{"compound": "the reaction Co(Me-amd)2* → Co(CH3NC(CH2)NCH3)(Me-amd)* + H* on Si-terminated CoSi2(111)", "system": "Me-amd: N,N'-dimethylacetamidinate", "method": "r2SCAN+rVV10//rev-vdW-DF2", "remark": "this method puts whole depositions too far uphill; may be bound too weakly, as this method favours another spin", "reaction energy (each species adsorbed separately) [eV]": -0.48}
{"compound": "Ru(0001) (clean surface)", "system": "reaction Ru(EtCp)2 → C14H17Ru* + H* (by C-H scission; Ru(EtCp)2 = bis(ethylcyclopentadienyl)ruthenium) at a full inhibitor layer of acetylacetone (enol) (bound by Hacac → C5H7O2* + ½ H2; 2.5 per nm²), in-plane cell area 1.57 nm²", "method": "rev-vdW-DF2//r2SCAN+rVV10", "remark": "not checked against measurements; the inhibitors move aside, over an unknown barrier", "reaction energy (from the separated reactants to the adsorbed products) [eV]": -0.28}
{"compound": "bond scission of adsorbed SiHCl that gives SiH* and Cl* on rhodium (111)", "method": "RPBE//rev-vdW-DF2", "remark": "not checked against measurements", "reaction energy (each species adsorbed separately) [eV]": -0.31}
{"compound": "reaction Ti(cyclo[CCHCHCHCH])(N(CH3)2)3* → Ti(N(CH3)2)3* + cyclo[CCHCHCHCH]* on N/Ti-terminated TiN(100)", "method": "rev-vdW-DF2", "remark": "this method puts whole depositions too far uphill", "reaction energy (each species adsorbed separately) [eV]": 0.92}
{"compound": "CH3N(CH3)CH2CN(CH2)CH3* → CH3N(CH2)CCH2* + N(CH3)2* on Si-terminated NiSi2(111)", "method": "rev-vdW-DF2", "remark": "not checked against measurements", "reaction energy (each species adsorbed separately) [eV]": -0.45}
{"compound": "reaction Al(CH3CH(CH3)O)(N(CH3)2)* → Al(CH3CH(CH3)O)* + N(CH3)2* on Al-terminated Al3Ti(110)", "method": "optB88-vdW//rev-vdW-DF2", "remark": "this method puts whole depositions too far uphill", "reaction energy (each species adsorbed separately) [eV]": 0.59}
{"compound": "SiCl4(ads) → SiCl3(ads) + Cl(ads) on C54-TiSi2(131) (Si/Ti termination, a < b < c)", "method": "optB88-vdW//rev-vdW-DF2", "remark": "not checked against measurements", "reaction energy (each species adsorbed separately) [eV]": -2.50}
{"compound": "W(110) (clean surface)", "system": "reaction EtSH → SEt* + H* (by S-H scission; EtSH = ethanethiol), in-plane cell area 1.13 nm²", "method": "r2SCAN+rVV10", "remark": "not checked against measurements", "reaction energy (from the separated reactants to the adsorbed products) [eV]": -3.74}
{"compound": "step in which adsorbed CH3CH(CH)NC(CH3)N and adsorbed O react to give adsorbed CH3CH(C)NC(CH3)N and adsorbed OH on Co(0001)", "method": "rev-vdW-DF2", "remark": "not checked against measurements", "reaction energy (each species adsorbed separately) [eV]": 0.10}
{"compound": "Cu2O(100) with 5.6 bridging OH per nm² (a model of copper's native oxide)", "system": "reaction C2H3O2* + H2O → AcOH + OH* at a full inhibitor layer of acetic acid (bound by AcOH + OH* → C2H3O2* + H2O; 5.6 per nm²), 1.43 nm² cell", "method": "optB88-vdW//r2SCAN+rVV10", "remark": "r2SCAN+rVV10 missed its lab check on layers' densities and losses; the reference surface relaxed to a lower form", "reaction energy (from the separated reactants to the adsorbed products) [eV]": -0.54, "reaction energy (from the separated reactants to the separated products) [eV]": 0.30, "desorption energy of the gaseous product [eV]": 0.85}
{"compound": "a-SiO2 surface, OH coverage 4.1 nm⁻²", "system": "reaction O-H* + (O)2Hf(C5H5)(NMe2)* → (O)3Hf(C5H5)* + HNMe2 (later ligand exchange; following O-H* + HfCp(NMe2)3 → O-Hf(C5H5)(NMe2)2* + HNMe2 and then O-H* + O-Hf(C5H5)(NMe2)2* → (O)2Hf(C5H5)(NMe2)* + HNMe2; the grafted Hf is bonded to two O of the surface), in-plane supercell area 1.45 nm²", "method": "r2SCAN+rVV10", "remark": "not checked against measurements; may be largely strain; one patch of a glass that a learned potential made", "reaction energy (to the separated products) [eV]": 0.22, "reaction energy (to the adsorbed products, before desorption) [eV]": -1.08, "desorption energy of the gaseous product [eV]": 1.30}
{"compound": "surface decomposition of CH3CH* to CH3C* + H* on the Si termination of NbSi2(10-12)", "method": "RPBE//rev-vdW-DF2", "remark": "not checked against measurements", "reaction energy (each species adsorbed separately) [eV]": -0.12}
{"compound": "amorphous Si3N4 with 4.3 NH2 and 4.3 NH per nm²", "system": "reaction NH2* + BuNH2 → C4H10N* + NH3 (BuNH2 = butylamine), 1.16 nm² cell", "method": "r2SCAN+rVV10", "remark": "not checked against measurements; its edge-sharing tetrahedra may be unusually reactive; one patch of a glass that a learned potential made; the slab has a lower form", "reaction energy (from the separated reactants to the adsorbed products) [eV]": -0.69, "reaction energy (from the separated reactants to the separated products) [eV]": -0.20, "desorption energy of the gaseous product [eV]": 0.48}
{"compound": "the reaction Ir(cyclo[CH2CHCHCHCHCH])(MeCp)* → Ir(MeCp)* + cyclo[CH2CHCHCHCHCH]* on Ir(211)", "method": "rev-vdW-DF2", "remark": "this method puts whole depositions too far uphill; a pose with a barely broken bond is lower", "reaction energy (each species adsorbed separately) [eV]": -0.73}
{"compound": "Si(100)-(2×1), with one Cl on each dimer atom", "system": "reaction Cl* + SiH4 → H* + SiH3Cl, 1.18 nm² cell", "method": "ωB97M-V//r2SCAN+rVV10", "remark": "not checked against measurements; the gaseous product is hardly bound there", "reaction energy (from the separated reactants to the adsorbed products) [eV]": -0.08}
{"compound": "amorphous TiO2 with 4.1×10¹⁴ OH/cm²", "system": "reaction C2H3O2* + H2 → AcOH + H* at a full inhibitor layer of acetic acid (bound by AcOH + OH* → C2H3O2* + H2O; 4.1 per nm²), in-plane cell area 1.46 nm²", "method": "rev-vdW-DF2//r2SCAN+rVV10", "remark": "r2SCAN+rVV10 missed its lab check on layers' densities and losses; one patch of a glass that a learned potential made", "reaction energy (from the separated reactants to the adsorbed products) [eV]": 1.11, "reaction energy (from the separated reactants to the separated products) [eV]": 2.18, "desorption energy of the gaseous product [eV]": 1.07}
{"compound": "a-Si4O5N2", "system": "reaction Si-O + HF → Si-F + H-O of one molecule with one Si-O bond, scission of a representative 1.61 Å bond, with 2 O and 2 N around the attacked silicon and 2 Si subtending 167° at the leaving oxygen", "method": "rev-vdW-DF2 on r2SCAN+rVV10 geometries", "remark": "the same calculation in r2SCAN+rVV10 missed its lab check on reaction energies; a learned potential made the glass", "reaction energy (from the free gas and the empty glass, negative if favourable) [eV]": 0.25}
{"compound": "CCCC* → 2 C2* on Mo(110)", "method": "RPBE//rev-vdW-DF2", "remark": "not checked against measurements", "reaction energy (each species adsorbed separately) [eV]": -0.98}
{"compound": "AlF_ads + H_ads → Al_ads + HF_ads on aluminum-terminated RuAl(100)", "method": "r2SCAN+rVV10//rev-vdW-DF2", "remark": "this method puts whole depositions too far uphill", "reaction energy (each species adsorbed separately) [eV]": 1.92}
{"compound": "reaction Al(CH3)2* + TaI5* → Al(CH3)2I* + TaI4* on the Al-terminated Al3Ta(110) surface", "method": "RPBE//rev-vdW-DF2", "remark": "this method puts whole depositions too far uphill", "reaction energy (each species adsorbed separately) [eV]": -1.46}
{"compound": "reaction Ni(CH3N(CH2)CH2CH2N(CH3)CH3)* → Ni* + CH3N(CH2)CH2CH2N(CH3)CH3* on Ni/Si-terminated NiSi(111)", "method": "r2SCAN+rVV10//rev-vdW-DF2", "remark": "this method puts whole depositions too far uphill", "reaction energy (each species adsorbed separately) [eV]": 0.45}
{"compound": "CH2CH* dissociation into CH2* and CH* on Ni(111)", "method": "r2SCAN+rVV10//rev-vdW-DF2", "remark": "not checked against measurements", "reaction energy (each species adsorbed separately) [eV]": 0.16}
{"compound": "amorphous HfO2 with 6.7×10¹⁴ OH/cm²", "system": "reaction O-H* + HfCp(NMe2)3 → O-Hf(C5H5)(NMe2)2* + HNMe2 (HfCp(NMe2)3 = (cyclopentadienyl)tris(dimethylamido)hafnium) at a full inhibitor layer of acetylacetone (enol) (bound by Hacac + OH* → C5H7O2* + H2O; 3.3 per nm²), less one molecule per cell,, in-plane cell area 1.19 nm²", "method": "optB88-vdW//r2SCAN+rVV10", "remark": "not checked against measurements; a surface atom is drawn up, over an unknown barrier; one patch of a glass that a learned potential made", "reaction energy (from the separated reactants to the adsorbed products) [eV]": -0.26, "reaction energy (from the separated reactants to the separated products) [eV]": -0.57}
{"compound": "reaction Al(acac)(CH3)* → Al(acac)* + CH3* on Al/Ir-terminated IrAl(110)", "system": "acac: acetylacetonate", "method": "rev-vdW-DF2", "remark": "this method puts whole depositions too far uphill", "reaction energy (each species adsorbed separately) [eV]": 0.25}